Calculated properties

Formula & System & Theory & net spin moment [μB/atom] \\
\hline
wolframite-type ferric niobate & +2% (001) biaxial strain & LDA+U & 0.83 \\